DFT results

crystal & space group & case & theory & remark & result \\
\hline
HF on the fluorinated (001) surface of monoclinic HfO$_2$ carrying 7.6 bridging F atoms per nm² & - & coverage 0.95 per nm², reacted: split into F (on Hf) and H (on O), 1 F-H bond opened & r2SCAN+rVV10 & one of several forms of this termination; the surface is metastable, as it has a lower form & ΔE$_c$,nl on adsorption (nonlocal dispersion term) -0.11 eV \\
reaction Ru(cymene)* + O* → Ru* + cyclo[C(CH(CH3)2)CHCHC(CH3)(O)CHCH]* on Ru(10-11) & - & cymene: p-cymene & harmonic transition-state theory on r2SCAN+rVV10//rev-vdW-DF2 & the same calculation in rev-vdW-DF2 missed its lab check on barriers; the saddle is only one stage's, and another may be higher; DFT didn't follow the whole path & log10 of the forward reaction rate per site in s⁻¹ at unit coverages and 200 °C -14.8; log10 of the forward reaction rate per site in s⁻¹ at unit coverages and 300 °C -10.2; log10 of the forward reaction rate per site in s⁻¹ at unit coverages and 400 °C -7.0; log10 of the reverse rate constant in s⁻¹ at 300 °C, per site at unit coverages -2.0 \\
bare cubic TaN(100), distorted & - & N atom (bonded to 2 C and Hf, and to Ta of the surface; one of 3 alike) of intact adsorbed HfCp(NMe2)3, coverage 0.65 per nm² & r2SCAN ΔSCF on r2SCAN+rVV10 geometries & not checked against measurements; the thin slab distorts; the surface is metastable, as it has a lower form; the slab is probably too thin, so it may be 0.4 eV off; a bond of the surface opens & E$_B$(N 1s) + Φ(adsorbate-free surface) − E$_B$(N 1s, N bonded to 2 C and Hf in gas-phase HfCp(NMe2)3) -0.64 eV; initial-state part of the N 1s shift (relative to N bonded to 2 C and Hf in gaseous HfCp(NMe2)3, after adding the adsorbate-free surface's work function) 1.31 eV; final-state (screening) part of the N 1s shift (relative to N bonded to 2 C and Hf in gaseous HfCp(NMe2)3, after adding the adsorbate-free surface's work function) -1.95 eV \\
the reaction BH2OC(CH3)(CHC(CH3)(O))* → acac* + BH2* on Mo(110) & - & acac: acetylacetonate & rev-vdW-DF2 & this method missed its lab check & activation energy (E$_a$) relative to the adsorbed reactant state 0.53 eV; TS energy vs. gas-phase reactant -2.88 eV \\
amorphous InGaZnO$_4$ quenched at 270 K/ps & - & In atom (bonded to 6 O; 3.22 Å from the defect) at interstitial H (charge -1; as H on metal; nearest metals Ga at 1.7 Å, Zn at 1.8 Å, Zn at 2.6 Å, In at 3.0 Å and Ga at 3.1 Å) & DFT (r2SCAN) & such values missed their lab check, which had only other elements; a learned potential made the glass; usually not the lowest form at this charge & ¹¹⁵In C_Q -181 MHz; asymmetry parameter of the nuclear quadrupole interaction 0.68 \\
the reaction Rh(C2H4)2(acac)(g) + 3 NH3(g) → Rh(s) + 2 C2H4(g) + 3 HCN(g) + 2 CO(g) + 13/2 H2(g) & - & acac: acetylacetonate & rev-vdW-DF2 & this method missed its lab check, putting depositions too far uphill & reaction energy without zero-point or thermal corrections 9.76 eV; Gibbs free energy change at 200 °C for gaseous reactants and products each at 1 bar 1.70 eV; Gibbs free energy change at 300 °C for gaseous reactants and products each at 1 bar 0.37 eV; Gibbs free energy change at 400 °C for gaseous reactants and products each at 1 bar -0.96 eV \\
α-cristobalite SiO$_2$(101) surface with 4.9 single silanol groups per nm² & - & C atom (bonded to 3 C and Y; one of 3 alike) of intact adsorbed Y(MeCp)3, coverage 0.61 per nm² & r2SCAN ΔSCF on r2SCAN+rVV10 geometries & not checked against measurements & core-level C 1s binding-energy shift (relative to C bonded to 3 C and Y in gaseous Y(MeCp)3) -0.49 eV; initial-state part of the C 1s shift (relative to C bonded to 3 C and Y in gaseous Y(MeCp)3) 0.12 eV; final-state (screening) part of the C 1s shift (relative to C bonded to 3 C and Y in gaseous Y(MeCp)3) -0.61 eV \\
molecule of N$_2$ occupying an interstice of the amorphous In$_2$O$_3$ network & - & at a site beside a void where it rests at charge 0 as an N2 molecule, with N bonded to no metal, and N bonded to no metal, Fermi level at the conduction band minimum, against N2 gas & HSE06 (relaxed in HSE06) & a learned potential made the glass; not checked against measurements; without dispersion; one site in one model & formation energy in charge state 0 1.54 eV \\
CHCHCHC(ads) → CCHCHC(ads) + H(ads) on the Ni(111) surface & - & - & RPBE//rev-vdW-DF2 & - & activation energy (E$_a$) relative to the adsorbed reactant state 0.59 eV \\
rutile TiO2 with 1 N for O and 1 F for O in 8 formula units & - & lowest arrangement found, stress-free, space group Cm, the ideal rutile cell's axes a ≤ b, single domain at 0 K and fixed strain & DFT-PBEsol & the same calculation in r2SCAN+rVV10 missed its lab check; the cell is polar, so this may be a frozen ferroelectric's response; undoped rutile TiO2 comes out much too soft & lowest principal static dielectric constant 93.5; middle eigenvalue of ε$_{static}$ 132; max. principal static k-value 238 \\
α-AlF$_3$ & - & $\mathrm{W_{i}}$, in the growth that favours it most, with chemical potentials relative to the elements of 0 eV for W & r2SCAN with HSE06 band edges & a lower state may be missing; not checked against measurements & formation energy in the +1 charge state with the Fermi level at the valence band maximum 3.63 eV; formation energy in the -2 charge state with the Fermi level at the valence band maximum 29.32 eV \\
gas-phase dissociative electron attachment e⁻ + SiMe2(NCO) → SiMe(NCO)⁻ + CH3 & - & - & ωB97M-V//ωB97X-D3(BJ) & not checked against measurements & thermodynamic threshold (T = 0 K) 1.55 eV \\
amorphous Si$_3$N$_4$ with surface densities of 4.3 NH$_2$ and 4.3 NH per nm² & - & reaction iPrOH → OiPr* + H* (by O-H scission, opening one of the surface's Si-N bonds; iPrOH = isopropanol), 1.16 nm² cell, gas at 10 Pa & transition-state theory on r2SCAN+rVV10 & this method missed its lab check on sticking probabilities; its edge-sharing tetrahedra may be unusually reactive; one patch of a glass that a learned potential made; the product can fall back, so it assumes a further step that takes 1 s; the slab has a lower form & log10 of the site-normalized net reaction rate in s⁻¹ at 150 °C, with competing channels neglected -6.3; log10 of the site-normalized net reaction rate in s⁻¹ at 250 °C, with competing channels neglected -5.3; log10 of the site-normalized net reaction rate in s⁻¹ at 350 °C, with competing channels neglected -4.9; log10 of the site-normalized net reaction rate in s⁻¹ at 450 °C, with competing channels neglected -5.7 \\
Si(100)-(2×1), with one H on each dimer atom & - & etch step (*Si)2(*SiH)SiH + H2O2(g) → (*Si)2SiH(OH) + *SiH(OH) (H2O2 breaking the Si-Si dimer bond), 1.18 nm² cell & r2SCAN+rVV10 & not checked against measurements & ΔE$_{ads}$ before reaction (negative if bound) -0.25 eV; minimum ΔE$_{rxn}$ over the sites sampled (separated reactants → product) -5.28 eV \\
cobalt at a Σ7 (321)[-111] symmetrical tilt grain boundary in body-centered cubic tungsten & - & substituting for W, 2.66 solute atoms per nm² & DFT (r2SCAN) & the functionals differ on the solute's moment & magnetic moment of the Co solute 1.32 Bohr magnetons \\
amorphous 10:1:1 indium-gallium-zinc oxide & - & O atom (bonded to 3 In at 2.02 to 2.13 Å), defect-free, quenched sample 2 & DFT (r2SCAN) & such values missed their lab check; a learned potential made the glass & ¹⁷O NMR quadrupolar coupling parameter C_Q 4.55 MHz; asymmetry parameter of the nuclear quadrupole interaction 0.10 \\
N(CH$_3$)$_2$(ads) on CoAl(110), mixed Al–Co termination & - & 0.91 nm² cell & optB88-vdW//rev-vdW-DF2 & not checked against measurements; the surface itself rearranges; at best metastable in rev-vdW-DF2; a forced packing, past saturation; lies above a mixture of thinner and denser layers in rev-vdW-DF2 & adlayer energy of formation normalized per adsorbate, 7.7 adsorbates per nm², reference gases CH$_4$, NH$_3$ and H$_2$ 3.11 eV \\
an isolated pair of neutral Na and Cu atoms & - & lowest electronic state found, positive if the Cu end is positive & scalar-relativistic r2SCAN & - & dipole moment at a separation of 0.15 Å -4.32 D; dipole moment at a separation of 0.2 Å -4.20 D; dipole moment at a separation of 0.25 Å -3.80 D; dipole moment at a separation of 0.3 Å 0.02 D; dipole moment at a separation of 0.35 Å 0.63 D; dipole moment at a separation of 0.4 Å 1.11 D \\
single I-for-Ni substitution 4.2 Å under the mixed Al–Ni termination of NiAl(110) & - & - & RPBE on rescaled rev-vdW-DF2 geometries & the same calculation in rev-vdW-DF2 missed its lab check on pure metals & formation energy of substitutional I on the Ni site, with μ_I from gas-phase HI − ½ H$_2$ and μ_Ni from ferromagnetic bulk Ni 6.39 eV \\
TiN & Fm-3m & surface step with line direction [010] on the (100) plane, unreconstructed, one layer high, from the vicinal (301) surface with terraces 6.3 Å wide & LDA on rescaled PBEsol geometries & the same calculation in r2SCAN+rVV10 missed its lab check & ledge formation energy per edge repeat unit 1146 meV; E$_{step}$ per unit length 274.1 meV/Å \\
interstitial H atom near the interface of a Si$_4$O$_5$N$_2$ layer on Si(001) & - & 0.5 Å into the amorphous Si4O5N2 from interface 1, bonded to 1 Si at charge +1, bonded to 1 Si at charge -1 & HISS & one site in one model; includes a wider rearrangement of the stack; not converged with the cell's size; the same calculation in HSE06 missed its lab check & defect level (+1/-1) above E$_V$ of silicon 0.77 eV \\
the transition state of the gas-phase ligand exchange SiBr4 + AlH3 → SiHBr3 + AlH2Br & - & singlet path, step 2 of 2 & ωB97X-D3(BJ) & - & Si-Br internuclear distance for the bond broken in going from reactants to products 2.54 Å; Mayer bond order for the silicon–bromine bond that undergoes cleavage in the reaction 0.62; Al-H internuclear distance for the bond broken in going from reactants to products 1.72 Å; Mayer bond order for the aluminum–hydrogen bond that undergoes cleavage in the reaction 0.35; Si-H internuclear distance for the bond formed in going from reactants to products 1.58 Å; silicon-hydrogen bond order from Mayer analysis for the bond that the reaction forms 0.58 \\
amorphous Al2O3 with 7.2 OH per nm² & - & MoO2Cl2 adsorbed on a full inhibitor layer of trichloro(propyl)silane (bound by Si(nPr)Cl3 + H* → SiC3H7Cl2* + HCl; 2.7 per nm²), 1.11 nm² cell & transition-state theory on rev-vdW-DF2//r2SCAN+rVV10 & not checked against measurements; one patch of a glass that a learned potential made; the slab has a lower form; with estimated vibrations & Arrhenius parameter E$_a$ of molecular desorption at 400 °C 0.47 eV; log10 of the molecular desorption rate constant in s⁻¹ at 250 °C 11.8; log10 of the molecular desorption rate constant in s⁻¹ at 400 °C 12.9 \\
Br in place of one Ir atom 3.8 Å below the Ir(100) surface & - & - & BEEF-vdW on rescaled rev-vdW-DF2 geometries & the same calculation in rev-vdW-DF2 missed its lab check on pure metals; the real surface reconstructs, unlike this one & Br_Ir defect formation energy with chemical potentials fixed by gas-phase HBr minus ½ H$_2$ for Br and the elemental solid for Ir 4.91 eV \\